DFT results

Calculations on MgCrSi2 (P4/mmm) with DFT-r2SCAN yield an average volume per atom of 15.3 Å^3/atom.